Relaxed structures from a DFT study of the reaction Si-O + HCl → Si-Cl + H-O of one molecule with one Si-O bond in amorphous SiOₓ with x = 1.75 (modelled as Si40O70)

They can include metastable forms, forms that only their symmetry keeps from distorting, and reference structures, such as a clean host or a free molecule. Many lattices were held, and may come from another functional. Learned potentials proposed many of the starting structures, and made any amorphous part.

A cell of the film after the reaction (1 Cl, 1 H, 70 O and 40 Si atoms), relaxed in r2SCAN+rVV10:
112
Lattice="11.7108 -0.0934 -0.024 -0.0935 11.9076 -0.0671 -0.0239 -0.0672 11.7924" pbc="T T T"
O 1.046 8.143 0.076
O 2.255 5.802 0.235
O 11.307 5.839 0.178
Si 7.958 5.986 0.157
O 1.675 10.677 0.218
Si 8.489 0.426 0.377
O 4.192 4.055 0.397
O 8.99 4.754 0.424
O 6.466 5.479 0.52
Si 5.808 4.002 0.555
O 7.022 11.504 0.641
O 11.16 3.239 0.697
Si 6.413 10.003 0.789
O 10.412 9.951 0.77
O 0.339 0.853 1.035
O 8.291 7.28 1.053
O 4.942 10.129 1.474
O 8.926 1.213 1.739
Si 0.276 2.335 1.671
O 1.801 2.856 1.806
O 6.009 3.376 2.043
Si 7.767 8.489 2.003
Si 10.38 9.933 2.39
O 2.699 8.969 2.466
Si 3.928 10.008 2.708
O 9.055 9.089 2.799
O 0.03 9.332 2.88
O 11.117 2.03 3.009
O 3.236 11.446 2.979
Si 9.828 1.03 3.09
Si 2.748 3.217 3.086
O 6.747 7.899 3.119
O 10.238 11.395 3.074
Si 5.029 3.745 3.306
O 1.192 7.055 3.435
Si 1.389 8.661 3.39
O 5.05 5.35 3.608
O 2.003 4.536 3.651
O 2.605 1.906 4.048
O 4.806 9.516 3.99
Si 3.28 0.484 4.355
O 8.971 1.435 4.401
Si 1.76 5.914 4.421
Si 5.847 8.325 4.404
O 5.601 3.045 4.659
O 4.82 0.586 4.84
Si 4.768 6.322 4.896
O 1.665 9.21 4.883
O 3.149 6.425 5.108
O 2.282 11.726 5.435
Si 5.776 1.692 5.547
O 0.627 5.592 5.55
O 6.872 8.879 5.547
Si 8.022 1.026 5.658
O 8.029 11.306 5.671
Si 2.091 10.246 6.031
O 5.435 5.652 6.207
Si 7.282 10.129 6.486
Cl 2.418 3.522 6.68
O 3.483 9.698 6.668
Si 0.906 4.872 6.975
O 8.559 1.71 7.056
O 5.19 1.899 7.065
O 5.916 10.764 7.064
O 7.254 3.997 7.208
O 0.969 10.401 7.18
O 11.336 3.955 7.546
Si 6.321 5.289 7.483
O 1.133 7.877 7.648
O 8.228 9.694 7.707
Si 4.511 10.337 7.729
O 7.244 6.563 7.894
H 0.536 2.472 8.143
Si 8.218 2.966 8.064
Si 0.587 9.274 8.261
O 3.899 11.725 8.285
O 9.729 5.845 8.405
Si 1.615 6.518 8.368
O 10.711 9.103 8.371
Si 4.698 1.27 8.479
O 3.231 6.519 8.508
Si 10.091 4.258 8.582
O 5.343 4.911 8.725
O 0.869 1.869 8.819
Si 9.17 9.019 8.83
Si 8.496 6.8 8.914
O 4.772 9.248 8.868
O 3.595 2.227 9.147
O 5.979 1.126 9.465
Si 4.279 5.818 9.549
O 1.357 9.515 9.657
Si 2.11 2.165 9.79
O 0.935 6.425 9.839
Si 7.116 2.148 10.032
O 10.515 4.004 10.127
O 5.103 7.041 10.242
O 9.089 9.826 10.24
Si 4.835 8.628 10.345
O 8.052 6.285 10.385
O 2.014 3.592 10.573
O 11.259 11.378 10.587
O 2.029 0.933 10.828
O 8.22 1.375 10.93
O 6.391 3.132 11.101
O 3.434 8.859 11.112
O 6.082 9.295 11.117
Si 3.1 4.653 11.17
Si 1.879 9.259 11.169
Si 9.905 10.771 11.287
Si 0.933 6.522 11.46
Si 0.944 0.011 11.564
Si 10.476 4.39 11.701

A cell of the film with the gas or its products, at a minimum along the reaction's path (1 Cl, 1 H, 70 O and 40 Si atoms), relaxed in r2SCAN+rVV10:
112
Lattice="11.7661 0.1182 -0.249 0.117 11.8672 0.2287 -0.248 0.2287 11.9931" pbc="T T T"
O 10.855 8.315 0.159
O 5.697 11.018 0.301
O 3.308 0.532 0.574
Si 9.425 7.798 0.726
O 8.179 1.39 0.947
O 0.199 5.358 0.978
O 4.85 8.172 1.001
O 4.664 4.279 1.08
Si 4.812 11.808 1.411
O 9.721 6.479 1.636
O 8.712 8.976 1.569
O 5.688 1.067 1.804
Si 11.15 5.795 2.084
Si 7.266 0.834 2.183
O 5.996 6.293 2.315
Si 5.507 4.754 2.351
O 6.825 3.845 2.488
Si 5.337 7.773 2.503
O 4.42 10.803 2.61
O 7.663 11.124 2.659
O 11.001 4.357 2.83
Si 7.937 9.544 2.869
O 6.538 8.742 3.048
O 2.051 7.199 3.401
O 11.479 8.786 3.407
O 7.576 1.634 3.558
O 4.562 4.572 3.653
O 10.39 1.909 3.838
Si 7.456 3.227 3.843
Si 0.454 7.186 3.754
Si 3.468 7.773 3.975
Si 10.398 3.524 4.083
O 8.928 9.323 4.141
Si 3.976 10.69 4.148
O 8.84 3.944 4.17
O 3.133 9.33 4.32
O 10.759 11.17 4.403
Si 10.505 9.576 4.464
O 3.037 11.919 4.601
Si 10.839 0.74 4.871
O 6.536 3.597 5.121
O 5.278 10.565 5.115
Si 4.988 4.089 5.152
O 0.632 0.981 5.33
O 0.26 6.751 5.331
O 3.904 7.018 5.344
O 4.141 2.743 5.438
Si 2.101 0.478 5.723
O 10.873 9.016 5.947
Si 11.163 4.086 6.202
O 10.068 0.786 6.315
O 0.95 4.416 6.456
Si 4.359 5.926 6.457
Si 0.253 7.799 6.58
O 1.728 8.471 6.568
Si 5.492 10.092 6.65
Si 3.29 2.178 6.715
O 10.123 5.224 6.713
O 6.579 8.88 6.723
O 2.015 11.064 6.915
O 7.962 6.587 7.132
H 8.381 10.007 7.166
O 11.102 2.895 7.316
O 4.105 9.542 7.3
Si 2.193 4.095 7.444
O 3.126 5.432 7.392
Si 2.487 9.613 7.413
O 6.056 11.392 7.423
O 5.392 6.637 7.473
Si 6.734 7.516 7.619
Si 10.177 1.625 7.733
O 4.3 1.538 7.826
Si 9.001 5.55 7.83
O 6.884 1.9 7.987
O -0.012 7.181 8.037
Si 5.697 0.812 8.152
Cl 9.121 10.219 8.196
O 8.264 4.184 8.335
Si 8.212 2.575 8.651
O 10.963 0.859 8.944
O 1.643 3.874 8.939
O 1.968 9.424 8.919
O 9.706 6.318 9.08
O 6.981 7.933 9.145
Si 11.129 7.093 9.279
O 5.612 0.262 9.662
O 2.35 1.673 10.22
O 8.117 2.357 10.282
Si 2.184 3.265 10.319
O 10.988 10.41 10.315
O 0.321 5.979 10.387
O 3.771 8.555 10.542
Si 2.433 9.423 10.457
Si 11.072 11.993 10.626
O 3.618 3.964 10.658
Si 6.989 8.445 10.675
O 7.21 10.057 10.733
Si 11.372 8.903 10.761
O 2.773 10.94 10.874
Si 6.567 11.491 11.123
O 4.858 6.294 11.247
Si 2.132 0.457 11.263
O 9.677 0.535 11.29
O 1.218 8.807 11.337
Si 8.173 1.143 11.392
O 0.53 0.345 11.507
O 1.102 3.708 11.456
O 8.202 7.697 11.467
Si 4.922 7.908 11.47
Si 3.826 5.161 11.73
Si 0.904 5.311 11.73
O 2.397 5.881 12.027

A cell of the film with the gas or its products, at a minimum along the reaction's path (1 Cl, 1 H, 70 O and 40 Si atoms), relaxed in r2SCAN+rVV10:
112
Lattice="11.7661 0.1182 -0.249 0.117 11.8672 0.2287 -0.248 0.2287 11.9931" pbc="T T T"
O 2.686 5.578 0.102
O 10.788 8.354 0.151
O 5.626 11.159 0.274
O 3.24 0.679 0.666
Si 9.374 7.801 0.73
O 4.67 8.077 0.824
O 8.127 1.464 0.954
O 4.862 4.267 0.966
O 0.318 5.345 1.21
Si 4.757 11.906 1.434
O 9.735 6.469 1.604
O 8.673 8.937 1.641
O 5.639 1.158 1.829
Si 7.215 0.872 2.167
Si 11.098 5.768 2.211
Si 5.573 4.77 2.306
O 5.941 6.343 2.259
Si 5.151 7.768 2.343
O 7.586 11.149 2.537
O 6.928 3.938 2.563
O 4.409 10.862 2.619
O 6.273 8.847 2.808
Si 7.726 9.558 2.785
O 10.827 4.303 2.876
O 1.835 7.417 3.355
O 4.556 4.539 3.54
O 7.547 1.617 3.563
Si 7.417 3.194 3.918
Si 3.34 7.802 3.879
O 11.043 8.545 3.895
O 10.405 1.829 3.958
Si 0.345 7.16 4.005
O 2.822 0.126 4.231
Si 10.356 3.452 4.177
O 8.428 9.276 4.225
Si 3.94 10.755 4.156
O 8.798 3.816 4.415
O 3.176 9.35 4.35
O 10.594 11.065 4.652
Si 10.754 0.666 5.04
H 7.855 9.114 4.996
O 6.4 3.502 5.13
Si 4.888 4.091 5.073
O 3.783 6.915 5.168
Si 10.722 9.538 5.166
O 5.189 10.724 5.213
O 3.932 2.819 5.348
O 0.559 0.769 5.554
O 0.666 6.778 5.578
Si 2.112 0.41 5.683
Si 11.179 4.086 6.238
O 0.288 9.212 6.345
Si 4.301 5.942 6.37
O 9.957 0.802 6.462
O 0.986 4.322 6.46
O 6.591 8.888 6.541
Si 3.267 2.131 6.676
O 10.176 5.285 6.698
Si 5.661 10.228 6.687
O 2.383 10.886 6.688
Si 0.898 7.786 6.836
Cl 9.466 9.252 6.797
O 7.912 6.563 7.099
O 2.448 8.189 7.111
O 5.338 6.733 7.335
O 11.075 2.931 7.381
O 3.145 5.377 7.373
O 6.433 11.482 7.365
Si 2.213 4.042 7.485
Si 6.711 7.562 7.521
O 4.396 1.428 7.616
Si 2.838 9.679 7.618
O 4.455 9.785 7.688
Si 10.144 1.685 7.836
Si 9.036 5.624 7.8
O 6.892 2.057 8.024
Si 5.82 0.852 8.077
O 0.279 7.166 8.191
O 8.333 4.278 8.389
Si 8.222 2.683 8.721
O 10.95 0.909 9.018
O 1.614 3.889 8.977
O 9.76 6.442 9
O 6.991 8.056 9.035
O 2.021 9.899 8.993
Si 11.203 7.118 9.329
O 5.631 0.293 9.579
O 2.237 1.634 10.257
O 8.086 2.454 10.344
O 10.854 10.432 10.291
Si 2.111 3.236 10.358
O 3.657 8.533 10.393
Si 2.406 9.533 10.514
O 0.233 5.999 10.589
Si 6.932 8.482 10.607
O 3.576 3.874 10.679
O 7.138 10.095 10.739
Si 11.012 11.996 10.67
Si 11.305 8.949 10.752
O 4.786 6.257 11.047
Si 6.516 11.556 11.104
O 2.832 10.925 11.194
O 9.623 0.576 11.323
Si 4.823 7.867 11.297
O 1.153 8.885 11.305
Si 2.076 0.473 11.382
Si 8.127 1.205 11.41
O 1.056 3.699 11.515
O 8.116 7.742 11.47
O 0.473 0.278 11.575
Si 3.853 5.108 11.684
Si 0.906 5.295 11.872

A cell of the film after the reaction (1 Cl, 1 H, 70 O and 40 Si atoms), relaxed in r2SCAN+rVV10:
112
Lattice="11.7661 0.1182 -0.249 0.117 11.8672 0.2287 -0.248 0.2287 11.9931" pbc="T T T"
O 2.684 5.516 0.221
O 5.47 11.268 0.207
O 10.783 8.382 0.254
O 3.097 0.665 0.743
O 8.034 1.715 0.809
O 4.599 8.016 0.895
O 4.918 4.305 1.04
Si 9.399 7.921 0.968
Si 4.56 0.106 1.209
O 0.238 5.306 1.188
O 5.554 1.279 1.75
O 9.769 6.551 1.779
Si 7.153 1.02 1.99
O 8.901 9.065 2.007
O 7.563 11.301 2.056
O 6.144 6.382 2.195
Si 5.688 4.839 2.334
Si 11.139 5.782 2.262
Si 5.296 7.77 2.342
O 6.999 3.953 2.603
O 6.386 8.92 2.624
O 4.481 10.914 2.646
Si 7.693 9.854 2.767
O 10.829 4.331 2.945
O 2.213 6.981 3.437
O 7.537 1.587 3.456
O 4.695 4.733 3.611
O 0.099 8.664 3.815
O 10.402 1.786 3.912
Si 7.437 3.134 3.931
Si 0.659 7.099 3.923
Si 3.585 7.707 3.952
Si 3.926 10.671 4.138
Si 10.372 3.406 4.198
O 3.136 9.262 4.188
O 7.866 10.288 4.311
O 8.811 3.72 4.492
O 10.6 10.97 4.521
O 2.94 11.911 4.468
Si 10.95 9.414 4.759
Si 10.737 0.573 4.948
Cl 9.436 8.015 4.939
H 7.795 9.613 4.999
O 6.393 3.393 5.131
Si 4.944 4.127 5.107
O 3.875 2.922 5.283
O 5.104 10.527 5.253
O 4.088 7.074 5.365
O 0.537 0.69 5.462
O 0.643 6.813 5.549
Si 2.092 0.396 5.659
O 11.671 9.264 6.209
Si 11.206 4.039 6.257
O 9.954 0.698 6.382
O 0.987 4.374 6.515
Si 4.448 5.955 6.5
Si 3.228 2.179 6.598
O 10.206 5.226 6.746
O 6.661 8.895 6.749
Si 5.611 10.149 6.743
Si 0.739 7.787 6.848
O 2.325 10.915 6.751
O 2.276 8.255 7.043
O 8.03 6.644 7.212
O 11.123 2.821 7.338
O 6.332 11.465 7.341
O 3.196 5.401 7.39
O 4.353 1.466 7.534
Si 2.243 4.075 7.496
O 5.461 6.665 7.557
Si 2.763 9.673 7.644
Si 10.121 1.608 7.748
Si 6.8 7.569 7.708
O 4.382 9.699 7.719
Si 9.076 5.585 7.846
O 6.857 2.036 7.915
Si 5.757 0.863 8.019
O 0.189 7.146 8.216
O 8.286 4.247 8.3
Si 8.197 2.649 8.591
O 10.841 0.824 8.979
O 1.69 3.892 9.002
O 1.963 9.851 9.033
O 9.796 6.292 9.119
O 7.099 8.022 9.235
Si 11.197 7.07 9.403
O 5.564 0.34 9.529
O 8.083 2.451 10.208
O 2.218 1.616 10.287
O 10.79 10.391 10.332
Si 2.129 3.22 10.394
O 3.625 8.546 10.456
O 0.341 6.007 10.604
Si 2.354 9.519 10.561
Si 10.916 11.971 10.662
O 3.588 3.833 10.784
Si 6.902 8.536 10.773
Si 11.26 8.923 10.827
O 7.037 10.16 10.802
O 4.737 6.254 11.074
Si 6.412 11.637 11.093
O 2.732 10.923 11.232
O 9.521 0.566 11.304
Si 8.053 1.272 11.337
Si 1.983 0.472 11.417
Si 4.777 7.859 11.359
O 1.111 8.857 11.353
O 1.04 3.674 11.522
O 0.372 0.303 11.558
Si 3.859 5.09 11.766
O 8.036 7.921 11.787
Si 0.913 5.261 11.911

A cell of the film with the gas or its products, at a minimum along the reaction's path (1 Cl, 1 H, 70 O and 40 Si atoms), relaxed in r2SCAN+rVV10:
112
Lattice="11.7661 0.1182 -0.249 0.117 11.8672 0.2287 -0.248 0.2287 11.9931" pbc="T T T"
O 2.645 5.64 0.125
O 10.915 8.368 0.247
O 5.699 10.952 0.356
O 3.305 0.46 0.615
Si 9.468 7.867 0.788
H 7.822 3.98 0.886
O 8.197 1.369 1.003
O 4.688 4.277 1.133
O 0.197 5.356 1.069
O 4.876 8.152 1.058
Si 4.819 11.766 1.457
O 8.72 9.031 1.619
O 9.742 6.56 1.719
O 5.696 1.049 1.81
Si 7.264 0.815 2.23
Si 11.134 5.806 2.163
Si 5.499 4.753 2.422
O 6.005 6.282 2.396
O 6.821 3.834 2.575
Si 5.342 7.763 2.567
O 4.452 10.796 2.692
O 7.652 11.117 2.742
O 10.914 4.362 2.885
Si 7.937 9.539 2.94
O 6.543 8.729 3.107
O 2.05 7.2 3.517
O 11.479 8.771 3.512
O 7.555 1.615 3.609
O 4.547 4.564 3.712
O 10.363 1.898 3.932
Si 7.43 3.193 3.941
Si 0.449 7.171 3.852
Si 3.481 7.766 4.062
Si 10.372 3.516 4.158
O 8.92 9.283 4.207
Si 4.02 10.692 4.235
O 8.807 3.91 4.298
O 3.183 9.327 4.415
O 10.728 11.147 4.449
Si 10.484 9.554 4.555
O 3.065 11.913 4.677
Si 10.826 0.703 4.934
O 6.482 3.543 5.196
Si 4.945 4.071 5.216
O 5.323 10.593 5.205
O 0.624 0.933 5.363
O 0.213 6.729 5.422
O 3.927 7.004 5.426
O 4.059 2.748 5.478
Si 2.093 0.453 5.783
O 10.847 9.019 6.054
Si 11.188 4.064 6.257
O 10.073 0.696 6.393
O 0.971 4.401 6.517
Si 4.366 5.907 6.541
O 1.712 8.447 6.6
Si 0.231 7.789 6.662
Si 5.531 10.061 6.726
Si 3.262 2.16 6.782
O 10.151 5.178 6.812
O 6.589 8.832 6.768
O 2.018 11.033 6.969
O 7.981 6.533 7.179
O 11.142 2.83 7.326
O 4.116 9.507 7.325
Si 2.501 9.575 7.44
Si 2.195 4.085 7.531
O 3.134 5.418 7.481
O 5.42 6.593 7.551
O 6.074 11.322 7.576
Si 6.763 7.482 7.661
O 4.311 1.508 7.845
Si 10.187 1.595 7.772
Si 9.01 5.509 7.905
O 6.897 1.867 7.998
O -0.014 7.168 8.121
Si 5.701 0.796 8.219
O 8.273 4.143 8.409
Si 8.224 2.526 8.677
O 1.992 9.358 8.944
O 10.938 0.84 9.009
O 1.618 3.876 9.02
O 9.706 6.285 9.157
O 7.049 7.903 9.182
Si 11.128 7.061 9.363
O 5.598 0.354 9.765
O 2.332 1.674 10.29
O 8.154 2.216 10.284
O 10.948 10.363 10.279
Si 2.168 3.264 10.398
O 0.324 5.959 10.474
Si 2.458 9.415 10.478
O 3.807 8.57 10.6
O 7.174 10.083 10.644
O 3.604 3.963 10.726
Si 7.021 8.461 10.694
Si 11.061 11.931 10.665
Si 11.384 8.896 10.808
O 2.8 10.946 10.839
Si 6.551 11.483 11.173
Si 2.135 0.422 11.291
O 4.843 6.297 11.291
O 9.693 0.447 11.381
O 1.233 8.834 11.368
O 0.535 0.257 11.534
Si 8.193 1.072 11.457
O 1.097 3.696 11.548
O 8.288 7.821 11.487
Si 4.952 7.904 11.521
Cl 7.882 4.822 11.788
Si 3.828 5.162 11.791
Si 0.902 5.299 11.824

A cell of the film after the reaction (1 Cl, 1 H, 70 O and 40 Si atoms), relaxed in r2SCAN+rVV10:
112
Lattice="11.7661 0.1182 -0.249 0.117 11.8672 0.2287 -0.248 0.2287 11.9931" pbc="T T T"
O 10.923 8.418 0.146
O 5.782 10.863 0.307
O 3.343 0.365 0.633
Si 9.528 7.884 0.775
O 8.249 1.234 0.947
O 0.283 5.337 1.031
O 5.062 8.106 1.076
O 3.502 5.096 1.423
Si 4.871 11.641 1.397
O 8.786 9.072 1.591
O 5.714 0.965 1.727
O 9.894 6.625 1.727
H 5.189 2.635 1.832
Cl 8.147 4.284 1.787
O 5.512 3.542 1.966
Si 7.294 0.8 2.185
Si 11.264 5.82 2.154
Si 4.667 4.804 2.492
O 5.662 6.095 2.625
Si 5.382 7.713 2.623
O 4.548 10.689 2.653
O 7.639 11.111 2.821
Si 8.004 9.523 2.943
O 11.027 4.418 2.956
O 6.696 8.566 3.114
O 7.493 1.839 3.403
O 2.139 7.28 3.486
O 11.56 8.785 3.509
Si 7.663 3.454 3.58
Si 0.551 7.196 3.841
O 10.545 1.903 3.89
O 3.983 4.507 3.931
Si 3.529 7.887 4.07
Si 10.511 3.514 4.206
O 9.021 9.33 4.192
Si 4.103 10.723 4.199
O 3.117 0.16 4.36
O 3.173 9.434 4.443
O 8.941 3.791 4.505
O 6.5 4.109 4.479
O 10.888 11.159 4.496
Si 10.583 9.572 4.562
Si 10.99 0.739 4.933
O 5.416 10.571 5.141
Si 5.042 4.205 5.157
O 0.787 0.988 5.389
O 0.351 6.746 5.414
O 3.994 7.127 5.424
Si 2.293 0.55 5.728
O 4.686 2.735 5.74
O 10.913 8.997 6.056
Si 11.283 4.094 6.305
O 10.204 0.781 6.374
Si 4.45 6.015 6.512
O 1.059 4.432 6.622
O 1.781 8.53 6.588
Si 0.334 7.803 6.659
Si 5.637 10.098 6.679
Si 3.513 2.228 6.773
O 10.206 5.222 6.77
O 6.725 8.9 6.759
O 2.258 11.12 6.917
O 7.875 6.458 6.979
O 4.248 9.514 7.3
O 11.204 2.911 7.426
O 3.225 5.489 7.434
Si 2.634 9.633 7.4
Si 2.357 4.122 7.532
O 6.147 11.414 7.463
O 5.407 6.741 7.583
Si 6.817 7.516 7.609
Si 10.262 1.641 7.777
Si 8.979 5.558 7.76
O 4.316 1.481 7.984
O 6.926 1.913 8.045
O 0.106 7.157 8.118
Si 5.756 0.802 8.22
O 8.338 4.184 8.382
Si 8.278 2.568 8.687
O 9.527 6.592 8.882
O 2.131 9.411 8.905
O 11.027 0.853 8.979
O 1.946 3.878 9.069
O 7.161 7.861 9.139
Si 11.027 7.072 9.257
O 5.803 12.085 9.944
O 11.507 5.784 10.121
O 11.006 10.342 10.146
O 2.388 1.627 10.34
O 8.207 2.282 10.312
Si 2.238 3.211 10.498
Si 2.536 9.375 10.451
O 3.862 8.504 10.639
Si 11.124 11.893 10.599
Si 7.088 8.344 10.673
Si 11.423 8.882 10.714
O 7.274 9.966 10.669
O 2.892 10.889 10.866
Si 6.648 11.386 11.129
O 3.588 3.859 11.155
Si 2.18 0.35 11.298
O 9.742 0.406 11.29
O 2.08 6.005 11.312
O 1.264 8.811 11.282
Si 8.249 1.034 11.388
O 4.779 6.208 11.435
O 0.991 3.627 11.472
O 8.294 7.679 11.548
Si 5.018 7.821 11.538
Si 0.67 5.226 11.595
O 0.699 12.035 11.738
Si 3.475 5.347 11.81

A cell of the film with the gas or its products, at a minimum along the reaction's path (1 Cl, 1 H, 70 O and 40 Si atoms), relaxed in r2SCAN+rVV10:
112
Lattice="11.7661 0.1182 -0.249 0.117 11.8672 0.2287 -0.248 0.2287 11.9931" pbc="T T T"
O 2.603 5.671 0.145
O 10.879 8.35 0.237
O 5.66 11.051 0.324
O 3.274 0.616 0.711
Si 9.435 7.813 0.765
O 8.131 1.38 0.984
O 4.704 4.323 1.054
O 0.196 5.346 1.084
O 4.931 8.199 1.112
Si 4.779 11.808 1.466
O 8.679 8.952 1.619
O 9.717 6.488 1.671
O 5.667 1.03 1.902
Si 7.253 0.796 2.23
Si 11.134 5.809 2.168
Si 5.521 4.724 2.361
O 6.019 6.262 2.411
O 6.827 3.793 2.481
Si 5.368 7.744 2.606
O 4.409 10.732 2.615
O 7.656 11.09 2.701
O 10.999 4.37 2.912
Si 7.939 9.517 2.943
O 6.557 8.704 3.187
O 2.038 7.178 3.49
O 11.503 8.81 3.515
O 7.613 1.597 3.586
O 4.556 4.474 3.634
Si 7.463 3.189 3.839
Si 0.443 7.195 3.85
O 10.327 1.923 3.918
Si 3.472 7.737 4.042
Si 10.359 3.538 4.144
O 8.808 3.977 4.173
O 8.949 9.309 4.198
Si 3.948 10.671 4.153
O 3.151 9.293 4.398
O 10.747 11.187 4.461
O 2.94 11.888 4.482
Si 10.506 9.595 4.554
Si 10.805 0.753 4.936
O 6.539 3.497 5.122
Si 5.009 4.021 5.135
O 5.229 10.655 5.159
O 0.597 1.036 5.351
O 0.228 6.777 5.431
O 3.905 6.977 5.404
O 4.125 2.708 5.46
Si 2.053 0.425 5.636
O 10.865 9.069 6.06
Si 11.117 4.09 6.255
O 10.049 0.75 6.394
Si 4.436 5.837 6.43
O 0.911 4.388 6.483
Si 3.267 2.046 6.677
Si 0.217 7.821 6.682
O 6.504 8.84 6.697
Si 5.496 10.11 6.667
O 10.106 5.24 6.79
O 1.719 8.417 6.758
O 1.906 10.977 6.753
O 7.945 6.603 7.15
O 3.218 5.136 7.219
O 4.092 9.62 7.336
O 11.056 2.897 7.365
Si 2.163 3.927 7.402
O 5.399 6.565 7.51
Si 2.478 9.657 7.461
O 6.143 11.355 7.471
Si 6.7 7.518 7.628
O 4.264 1.417 7.798
Si 10.134 1.632 7.788
Si 8.954 5.564 7.875
O 6.835 1.913 8.024
O -0.089 7.17 8.129
Si 5.69 0.776 8.166
O 8.215 4.195 8.364
H 1.752 6.468 8.587
Si 8.162 2.589 8.689
O 1.649 3.851 8.93
O 10.914 0.873 9
O 2.019 9.736 8.995
O 9.616 6.338 9.146
O 6.972 7.986 9.146
Cl 2.775 6.872 9.241
Si 11.031 7.107 9.381
O 5.572 0.263 9.684
O 2.363 1.724 10.322
O 8.073 2.38 10.321
Si 2.182 3.316 10.347
O 10.964 10.441 10.368
O 0.191 5.977 10.503
Si 2.449 9.548 10.534
O 3.593 4.057 10.673
Si 7.016 8.485 10.686
O 3.877 8.835 10.694
O 7.231 10.104 10.721
Si 11.036 12.026 10.689
Si 11.367 8.942 10.819
O 2.713 11.024 11.088
Si 6.532 11.511 11.147
O 9.625 0.548 11.334
O 4.795 6.417 11.296
O 1.222 8.834 11.331
Si 2.082 0.556 11.403
Si 8.124 1.159 11.426
O 1.085 3.742 11.475
O 8.253 7.748 11.461
O 0.466 0.448 11.586
Si 4.962 8.016 11.559
Si 3.796 5.243 11.758
Si 0.87 5.325 11.813

A cell of the film with the gas or its products, at a minimum along the reaction's path (1 Cl, 1 H, 70 O and 40 Si atoms), relaxed in r2SCAN+rVV10:
112
Lattice="11.7661 0.1182 -0.249 0.117 11.8672 0.2287 -0.248 0.2287 11.9931" pbc="T T T"
Si 4.232 4.769 0.009
O 10.709 8.632 0.053
O 0.883 6.438 0.242
O 5.563 11.068 0.177
Si 9.4 7.805 0.527
Si 1.362 4.936 0.632
O 3.184 0.468 0.708
O 8.141 1.301 0.854
O 5.45 4.147 0.863
O 2.95 4.995 1.002
O 4.853 8.178 1.144
O 9.893 6.415 1.2
Si 4.758 11.766 1.407
O 8.525 8.717 1.526
O 5.67 1.009 1.788
O 0.309 4.596 1.805
Si 7.259 0.714 2.095
Si 10.989 5.757 2.22
Si 5.913 4.678 2.312
O 6.179 6.271 2.301
O 7.601 10.985 2.467
Si 5.366 7.661 2.597
O 4.487 10.699 2.59
O 7.224 3.88 2.78
Si 7.879 9.432 2.823
O 10.149 4.783 3.204
O 6.498 8.672 3.205
O 11.472 8.945 3.193
O 4.719 4.431 3.38
O 1.955 7.219 3.387
O 7.654 1.422 3.496
Si 0.341 7.309 3.688
O 10.508 2.143 3.785
Si 3.422 7.642 3.99
O 8.961 9.318 4.024
O 10.506 11.412 4.018
Si 7.446 2.92 4.077
Si 4.057 10.593 4.135
Si 10.501 9.806 4.206
Si 10.203 3.644 4.338
O 3.239 9.22 4.356
O 3.09 11.819 4.523
Si 10.8 0.825 4.691
O 8.685 3.477 4.935
Si 4.826 3.904 4.913
O 0.623 0.754 5.124
O 3.631 2.845 5.132
O 6.185 3.025 5.07
O 5.343 10.547 5.125
O 3.737 6.816 5.348
O 0.052 7.016 5.287
Si 2.09 0.369 5.603
O 11.07 9.547 5.698
O 10.1 0.84 6.189
Si 11.289 4.194 6.263
Si 4.452 5.724 6.318
O 1.062 4.574 6.507
Si 0.131 8.132 6.472
Si 3.173 2.132 6.551
O 1.714 8.429 6.658
O 6.662 8.833 6.708
Si 5.589 10.05 6.65
O 10.283 5.298 6.869
O 2.097 11.003 6.855
O 5.671 6.419 7.105
O 11.254 2.891 7.246
O 4.184 9.477 7.284
O 4.428 1.579 7.441
O 8.22 6.725 7.432
Si 2.565 9.579 7.41
O 6.165 11.344 7.433
Si 2.265 4.03 7.469
O 3.419 5.185 7.456
Si 10.233 1.68 7.614
Si 6.796 7.466 7.582
O 11.157 7.883 7.598
O 6.966 1.926 7.905
Si 5.747 0.858 8.004
Si 9.204 5.587 8.025
O 8.383 4.24 8.432
Si 8.28 2.606 8.597
O 10.955 0.916 8.868
O 1.675 3.806 8.944
O 2.053 9.505 8.926
Si 11.265 7.327 9.117
O 6.618 7.853 9.131
O 10.091 6.196 9.275
Cl 1.445 6.532 9.402
O 5.51 0.41 9.544
O 10.997 10.436 10.028
O 8.146 2.321 10.214
Si 2.083 3.428 10.432
O 2.186 1.836 10.466
Si 2.442 9.61 10.469
O 6.994 10.072 10.532
Si 11.018 11.981 10.506
Si 6.845 8.445 10.614
O 3.77 8.771 10.709
Si 11.368 9.022 10.718
O 3.551 4.014 10.808
O 2.739 11.147 10.793
Si 6.42 11.531 10.983
O 9.575 0.39 11.151
O 8.195 7.769 11.233
Si 8.109 1.079 11.288
Si 2.013 0.528 11.362
O 4.471 6.392 11.382
O 1.204 9.053 11.381
O 0.407 0.298 11.511
O 0.983 4.026 11.469
Si 4.835 7.953 11.594
H 1.288 7.36 12.041
